Simulation summary

## monoclinic NdI3O9 (P21/c, No. 14), N_O, crystallographic site 4e, x/a = 0.36, y/b = 0.09, z/c = 0.95
r2SCAN with HSE06 band edges results
remark: further charges may be stable
zero phonon line (electron capture at charge 0): 2.87 eV
relaxation energy (electron capture at charge 0): 0.97 eV
mean phonon energy (electron capture at charge 0): 52 meV
lower bound on the Huang Rhys factor (electron capture at charge 0): 18.5
classical barrier to nonradiative capture (electron capture at charge 0): 0.93 eV
emission peak if radiative (electron capture at charge 0): 1.90 eV

## orthorhombic CdP2 (Pna21, No. 33), C_P, 4a site at (0.01, 0.73, 0.15)
r2SCAN with HSE06 band edges results
zero phonon line (electron capture at charge 0): 1.54 eV
relaxation energy (electron capture at charge 0): 0.21 eV
mean phonon energy (electron capture at charge 0): 46 meV
lower bound on the Huang Rhys factor (electron capture at charge 0): 4.6
classical barrier to nonradiative capture (electron capture at charge 0): 2.06 eV
emission peak if radiative (electron capture at charge 0): 1.33 eV

## triclinic ordered GeSe0.875S0.125 (P-1, No. 2), Ga_Ge, 2i site at (0.35, 0.46, 0.12)
r2SCAN+rVV10 with HSE06 band edges results
zero phonon line (electron capture at charge 0): 0.99 eV
relaxation energy (electron capture at charge 0): 0.25 eV
mean phonon energy (electron capture at charge 0): 21 meV
lower bound on the Huang Rhys factor (electron capture at charge 0): 11.8
classical barrier to nonradiative capture (electron capture at charge 0): 0.55 eV
emission peak if radiative (electron capture at charge 0): 0.74 eV

## Ti2Pt2SnSi (Pm), C on Si's site, site 1a at 0.25 0 0.24
r2SCAN with HSE06 band edges results
zero phonon line (hole capture at charge -2): 0.80 eV
relaxation energy (hole capture at charge -2): 0.09 eV
emission peak if radiative (hole capture at charge -2): 0.71 eV
emission width at 300 K (hole capture at charge -2): 0.16 eV